Calculated properties

Calculations on near-interface V_O in a Hf0.5Zr0.5O2/SiO2/Si(001) heterostructure (2.7 Å into the amorphous Hf0.5Zr0.5O2 from interface 2, the first interface of SiO2 with Hf0.5Zr0.5O2, at a site bonded to 1 Hf + 2 Zr) with HSE06 (remark: one site in one model; shallow levels aren't counted; includes a wider rearrangement of the stack; a lower structure may be missing) yield a thermodynamically stable charge state with the Fermi level at the Si valence band maximum of 2 e and a defect charge state with the Fermi level at the Si conduction band edge of 0.00 e.
With r²SCAN, we obtain for an O atom (bonded to 3 In; 3.28 Å from the defect) at an O vacancy (charge +2; the missing O was bonded to 3 In; nearest metals In at 2.1 Å, In at 2.1 Å, In at 2.7 Å, Zn at 3.0 Å and In at 3.8 Å) in In-Zn-O in the amorphous phase (In:Zn at. ratio 5:1) (remark: not checked against measurements; a learned potential made the glass; without the cell's charged background, about 0.2 eV higher per unit of positive charge; with the core hole its sign may differ) a ΔEB(O 1s, initial state) with respect to the pristine-film O average of -0.24 eV and an initial-state O 1s core-level binding energy shift relative to the same atom in the defect-free structure of 0.29 eV.
Calculations on an In atom (bonded to 5 O and 1 H; to 6 O without the defect; 2.17 Å from the defect) at an O vacancy holding one H (charge +1; as H on metal; the missing O was bonded to 3 In and 1 Ga; nearest metals Ga at 1.8 Å, In at 2.2 Å, In at 2.3 Å, In at 2.8 Å and Ga at 3.4 Å) in In-Ga-O in the amorphous phase (In:Ga at. ratio 3:1) with LAK on r2SCAN geometries (remark: such values missed their lab check, which had only other elements; a learned potential made the glass) yield a ¹¹⁵In quadrupolar coupling constant C_Q of -55 MHz.
Calculations on Cr diffusion via vacancies in Zr (zirconium) (No. 194) (on Zr's site, paired with a vacancy of Zr) with optB86b-vdW on r2SCAN geometries (remark: not checked against measurements) yield an in-plane migration barrier, (001) plane of 0.76 eV, an upper bound on the barrier to 3D long-range migration, Em of 0.76 eV, an E_saddle,max (solute hops) − E_min (solute–vacancy pair) of 0.76 eV and a vacancy–solute binding energy, positive for attraction of 0.00 eV.
With r²SCAN, we obtain for Sn substituting for Si at the (011) twin boundary in MnP-type NiSi (1.51 solute atoms per nm²) a minimum Sn-Ni distance of 2.44 Å, a minimum Sn-Si distance of 2.79 Å, a Bader charge of the Sn solute of 0.60 e and a segregation-induced normal expansion of the grain boundary, relative to the undecorated boundary of 0.14 Å.
Calculations on an N atom (bonded to 2 C and Zr, and to Zr of the surface; one of 3 alike) of intact adsorbed ZrCp(NMe2)3 on bare monoclinic ZrO2(-111) (coverage 0.75 per nm²) with r2SCAN ΔSCF on r2SCAN+rVV10 geometries (remark: its lab check passed, but had no case like this) yield a N 1s core-level binding energy (CLBE, from the surface's pre-adsorption vacuum level, aligned to one measured peak) of 403.27 eV.
With DD-PBE0 on HSE06 geometries, we obtain for a complex of Cu in an interstitial position and Zn replacing Al in corundum (alumina) (charge +1, spin 1/2, about C1 symmetry, nucleus: Cu with 6 O at 1.95 to 2.09 Å, 1 Zn at 2.18 Å and 1 Al at 2.28 Å, part of the defect and with the most spin) (remark: not checked against measurements) an e²Qq/h for ⁶³Cu of 134 MHz.
Calculations on Se replacing O in inverse spinel zinc orthostannate (No. 91) (on the 8d site with 3 Zn + 1 Sn neighbours at a mean 2.04 Å, with the pure elements as reservoirs) with rev-vdW-DF2 with HSE06 band edges (remark: not checked against measurements) yield a defect formation enthalpy with the Fermi energy at midgap of 3.94 eV and an equilibrium charge state for a mid-gap Fermi level of 0.00 e.
With r²SCAN, we obtain for wurtzite GaN with Zn on 16.7% of the cation sites and Ti on 16.7% of the cation sites ((0001) film at 0% biaxial strain, one quasi-random Ga32Zn8Ti8N48 cell, uniform polarization reversal through the layered hexagonal structure) (remark: not checked against measurements) an activation barrier for ferroelectric switching of 407.9 meV per formula unit, a total energy change on polarization reversal with the dopant configuration frozen of -0.2 meV per formula unit and a spontaneous polarisation along c, taken as half the switched charge of 129.6 μC/cm2.
With r²SCAN, we obtain for a Ga atom (bonded to 4 O; 3.37 Å from the defect) at an O vacancy (charge +2; the missing O was bonded to 3 Ga; nearest metals Ga at 2.2 Å, Ga at 2.3 Å, Ga at 2.3 Å, Ga at 3.4 Å and In at 3.4 Å) in In-Ga-O in the amorphous phase (In:Ga at. ratio 1:5) (remark: not checked against measurements; a learned potential made the glass; without the cell's charged background, about 0.2 eV higher per unit of positive charge; with the core hole its sign may differ) a ΔEB(Ga 1s, initial state) with respect to the pristine-film Ga average of 0.26 eV and an initial-state Ga 1s core-level binding energy shift relative to the same atom in the defect-free structure of 0.26 eV.
With r2SCAN with a full core hole, we obtain for an O atom (neighbours Ga at 1.83 Å (which has 4 O), Zn at 2.03 Å (4 O), Zn at 2.06 Å (4 O), In at 2.30 Å (6 O)) in a-InGaZnO (In:Ga:Zn = 1:3:2) (defect-free, quenched sample 5, 1 eV broadening, energy scale calibrated to ZnO's measured peak) (remark: such values missed their lab check; a learned potential made the glass) an O K-edge onset energy (σ = 0.25 Mb) of 532.52 eV, a centre of gravity of the oxygen K-edge X-ray absorption spectrum over 528–548 eV of 538.32 eV, an O K-edge NEXAFS peak position (1st of 3) of 535.0 eV, an E_peak (O K-edge XAS, 2nd of 3 peaks) of 539.5 eV and a photon energy at the 3rd of 3 O K-edge absorption maxima of 544.7 eV.
Calculations on subsurface interstitial N under the Mo(100) surface (1.3 N atoms/nm², most stable site 2.15 to 4.3 Å deep) with rev-vdW-DF2 yield a maximal displacement magnitude among host atoms of 0.48 Å and a host deformation energy of 1.46 eV.
With r2SCAN with semicore states, we obtain for an O atom (bonded to 3 Ga at 1.82 to 1.96 Å) in amorphous Ga-Zn oxide (Ga:Zn = 5:1) (defect-free, quenched sample 4) (remark: such values missed their lab check; a learned potential made the glass) a C_Q (e²qQ/h) of ¹⁷O of 6.08 MHz.
With r²SCAN, we obtain for WC (tungsten carbide) (No. 187) (WC-type structure, in compression along [10-10], other stresses relaxed) a min. phonon freq. (10% compressive strain, small-supercell q-points, excl. Γ acoustic modes, imaginary if < 0) of 5.02 THz and a min. phonon freq. (14% compressive strain, small-supercell q-points, excl. Γ acoustic modes, imaginary if < 0) of 4.78 THz.
With r2SCAN on r2SCAN+rVV10 geometries, we obtain for a surface Al atom (bonded to 8 Al, and to C of the adsorbate; 0.2 Å above the adsorbate-free surface's top heavy atom; one of 2 alike) beside the adsorbed product of the step Me* → CH2* + H* (earlier: Me is adsorbed alone) on clean (111) surface of aluminum (coverage 0.91 per nm²) (remark: the product may have lower forms) a Bader charge on Al in the ground state of 0.87 e, a q_Bader(Al) with the core hole (hole charge included) of -0.48 e and a highest minus lowest initial-state Al 2p3/2 core-level shift (CLS) among like atoms of 0.17 eV.
With r2SCAN on r2SCAN+rVV10 geometries, we obtain for an N atom (in C8H19N2OW; bonded to C and W, and to Hf of the surface) of the adsorbed product of the step O-W(NtBu)2(NMe2)* + H2O → O-W(NtBu)2(OH)* + HNMe2 (earlier: W(NtBu)2(NMe2)2 binds at O-H and loses NMe2 as HNMe2) on surface-hydroxylated m-HfO2(-111) (2.3 OH_t and 2.3 OH_br per nm²) (coverage 0.76 per nm²) (remark: the product may have lower forms) a Bader charge on N in the ground state of -1.29 e, a q_Bader(N) with the core hole (hole charge included) of -1.18 e and a gain in QTAIM electron population of the adsorbate due to the core hole (exaggerates the charge transfer) of 0.30.
With r²SCAN, we obtain for He in an interstitial position in NiAl (nickel monoaluminide) (No. 221) (another low site, He next to 2 Ni and 4 Al, 1.43 Å from the nearest ideal Ni site) a ħω_min of the three He normal modes (frozen host) of 53 meV, a second-lowest of the three local vibrational mode energies of He (host atoms fixed) of 53 meV and an energy of the highest of the three local vibrational modes of He in a frozen host lattice of 54 meV.
Calculations on a complex of Zr replacing Al and Si replacing Al in wurtzite aluminum nitride (charge +1, spin 1/2, about C1 symmetry, nucleus: Al with 4 N at 1.87 to 1.92 Å, 2.99 Å from the atom with the most spin) with PBEsol on HSE06 geometries yield a ²⁷Al quadrupolar coupling constant of -3.86 MHz and a net spin within the atom's Voronoi cell of 0.016 electrons.
Calculations on a SiH3 adsorbate on Si-terminated NbSi2(10-12) bearing 16.9 Nb atoms nm⁻² (1.53 nm² cell) with optB88-vdW//rev-vdW-DF2 (remark: the same calculation in rev-vdW-DF2 missed its lab check on clean surfaces; the surface itself rearranges; the layer rearranges into a lower form than its reference; an adsorbed state may be short-lived; the layer is metastable) yield a formation energy ΔEf with respect to gaseous SiH4 and H2 of -2.01 eV and a change in E_ads with respect to the pristine surface (positive = less strongly bound) of -1.16 eV.
With GGA-PBEsol, we obtain for the band of the N-H stretch of NH bonded to two Si (one mode per cell) at the reacting site before the step N-H* + SiMe3(NMe2) → N-SiMe3* + HNMe2 on amorphous Si3N4 with 4.3 NH2/nm² and 4.3 NH/nm² (1.2 nm² cell) (remark: such values missed their lab check in r2SCAN+rVV10; one small patch, and a learned potential made the glass) a harmonic wavenumber of 3475 cm^-1.
With rev-vdW-DF2, we obtain for surface decomposition of SiI3CH3* to SiI2CH3* + I* on the Si termination of Mo5Si3(110) (remark: not checked against measurements) a reaction energy E_rxn, non-interacting separate adsorbates of -1.75 eV.
With harmonic transition-state theory on r2SCAN+rVV10//rev-vdW-DF2, we obtain for H2O2(ads) → OOH(ads) + H(ads) on acetylacetonate-covered Ir(111) (3.1 ligands/nm²) (1.61 nm² cell, acac: acetylacetonate) (remark: the same calculation in rev-vdW-DF2 missed its lab check on clean surfaces' barriers; the layer has a lower arrangement that the search missed; the search may have missed a lower arrangement of the layer) a log10 of the forward rate constant in s⁻¹ at 200 °C of 8.6, a log10 of the forward rate constant in s⁻¹ at 300 °C of 9.1 and a log10 of the forward rate constant in s⁻¹ at 400 °C of 9.4.
With r²SCAN, we obtain for In migration by the vacancy mechanism in Ni2Al3 (P-3m1) (on Al's site, paired with a vacancy of Al) (remark: not checked against measurements; the host rearranges differently round the pair and the lone vacancy; in the lowest pair an atom of Ni has filled the Al vacancy and left its own site empty) a vacancy–solute binding energy, positive for attraction of 0.42 eV.
With LAK on r2SCAN geometries, we obtain for an O atom (bonded to 2 In, 1 Ga and 1 Zn; 2.50 Å from the defect) at an O vacancy (charge +2; the missing O was bonded to 3 In and 1 Ga; nearest metals In at 2.4 Å, In at 2.5 Å, Ga at 2.6 Å, In at 2.8 Å and Zn at 3.4 Å) in a-InGaZnO (In:Ga:Zn = 5:1:6) (remark: such values missed their lab check; a learned potential made the glass) a C_Q (e²qQ/h) of ¹⁷O of 2.35 MHz.
With HSEsol, we obtain for a complex of Hf replacing Ga and Ca replacing Ga in monoclinic gallium oxide (in its lowest form at each charge) (remark: not checked against measurements) a ΔV_rel (q = +1, EF = EV) of 18.0 Å^3 and a defect relaxation volume in charge state +1 at EF = E_CBM of 25.1 Å^3.
Calculations on a complex of a vacancy on the Ti sublattice and H in an interstitial position in Al3Ti (titanium trialuminide) (No. 139) (D022 structure) with RPBE (remark: not checked against measurements) yield a formation energy above that of the most favorable H site, at the Al-rich extreme where the formation energy of a native defect falls to zero of 0.45 eV, a formation energy above that of the most favorable H site, at the Ti-rich extreme where the formation energy of a native defect falls to zero of 2.25 eV and a ΔEf relative to the most stable H site (midpoint chemical potentials) of 1.35 eV.
With rev-vdW-DF2//r2SCAN+rVV10, we obtain for the reaction Si(CH3COO)4* + 4 H* (on O) → Si vacancy holding 4 H + Si(CH3COO)4(g) at a top Si atom (originally bonded to 4 O) on amorphous SiO2 presenting 1.4 free OH per nm² (1.45 nm² cell) (remark: not checked against measurements; a state may be metastable; another Si also takes a fifth neighbour, which the equation doesn't show; one patch of a glass that a learned potential made; the site is in a strained three-membered ring; the surface is metastable, as it has a lower form) an energy cost of releasing the etch product from the surface into the gas phase of 2.13 eV.
With harmonic transition-state theory on rev-vdW-DF2, we obtain for the reaction Rh(cod)(Cp)* + O* → Rh(cyclo[CCH2CH2CHCHCH2CH2CH])(Cp)* + OH* on Rh(211) precovered with 7.9 O per nm² (1.78 nm² cell, cod: 1,5-cyclooctadiene) (remark: this method missed its lab check on clean surfaces' barriers; the surface itself rearranges; the layer rearranges into a higher form than its reference, and a lower one may exist; an adsorbate's ring lies on the surface, and has nearly left its metal; the barrier may be too high, as the path starts above the reactants' lowest state; may be too fast, as any rise to the separated fragments isn't counted) a log10 of the forward rate constant in s⁻¹ at 200 °C, per site at unit coverages of -1.2, a log10 of the forward rate constant in s⁻¹ at 300 °C, per site at unit coverages of 1.5 and a log10 of the forward rate constant in s⁻¹ at 400 °C, per site at unit coverages of 3.3.
With r²SCAN, we obtain for a Ga atom (bonded to 4 O; 2.92 Å from the defect) at an O vacancy holding one H (charge -1; as H on metal; the missing O was bonded to 1 In, 2 Ga and 1 Zn; nearest metals Zn at 1.9 Å, Ga at 1.9 Å, In at 2.5 Å, Ga at 2.9 Å and Ga at 3.1 Å) in amorphous form of InGaZnO4 (remark: such values missed their lab check; a learned potential made the glass; it may ionize in a larger cell; metals trap two of the electrons, and in HSE06 such forms are almost never as stable as charge +1; includes a lasting rearrangement of the glass) a ⁷¹Ga QCC (C_Q) of 16.6 MHz and a η (EFG) of 0.51.
Calculations on a Ga atom (neighbours O at 1.79, 1.83, 1.86 and 1.90 Å; nearest metal Ga at 2.92 Å; 2.4 Å from the defect) at interstitial H (charge +1; as a hydroxyl; nearest metals Ga at 2.4 Å, Ga at 2.4 Å, Ga at 3.0 Å, Ga at 3.1 Å and In at 3.4 Å) in amorphous In-Ga oxide (In:Ga = 1:2) with LAK on r2SCAN geometries (remark: such values missed their lab check; a learned potential made the glass) yield a ⁷¹Ga QCC (C_Q) of -16.1 MHz and a η (EFG) of 0.41.
Calculations on a freestanding nanowire (growth direction [2-1-10], diameter 0.56 nm) of Al3Cu2 (No. 164) (7 atoms per repeat, as Al4Cu3, 300 K, current along the wire) with RPBE on rescaled r2SCAN geometries (remark: not checked against measurements) yield a conductance in the ballistic limit of 2.79 G₀, a ballistic electrical conductance divided by cross-section area of 0.840 ×10¹⁵ S/m², a Sharvin conductance per unit area relative to the bulk value of 1.38 and a conductivity normalised by its bulk value at the same constant τ of 1.38.
With RPBE//r2SCAN+rVV10, we obtain for the ligand transfer F* + Hhfac → hfac* + HF, which hands hfac to a top Li atom (originally bonded to 5 F) on LiF(100) facet (1.18 nm² cell) (remark: not checked against measurements) a ΔE_ads before reaction (negative if bound) of 0.58 eV and a ΔEr between separated reactants and separated products, surface in its lowest-lying structure found of 1.11 eV.